Calculated properties

Calculations on B on C's site next to Si on C's site in C (Fd-3m) (charge 0, spin 1/2, about C3v symmetry, nucleus: C with 4 C at 1.53 to 1.54 Å, 3.71 Å from the atom with the most spin, mean of 3 alike) with HSE yield an isotropic HFCC for ¹³C of 8.24 MHz, a ¹³C anisotropic hyperfine parameter b (A∥ = a + 2b) of 1.88 MHz, an atomic spin population (Voronoi partitioning) of 0.012 electrons, a PAW-sphere s spin population of the atom of 0.001 electrons and a PAW-sphere p spin population of the atom of 0.008 electrons.

With r²SCAN on HSE06 geometries, we obtain for the C–Cl complex (CSi–ClC) in 4H-SiC (P6_3mc, No. 186) (4H polytype, charge 0, spin 1/2, on the hexagonal site of C and the quasi-cubic site of Si, about Cs symmetry, nucleus: C with 3 C at 1.60 to 1.61 Å, part of the defect, 4.25 Å from the atom with the most spin) (remark: in a test radical the isotropic part was over 25% off the all-electron value) an isotropic HFCC for ¹³C of 3.33 MHz and a ¹³C anisotropic hyperfine parameter b (A∥ = a + 2b) of 0.17 MHz.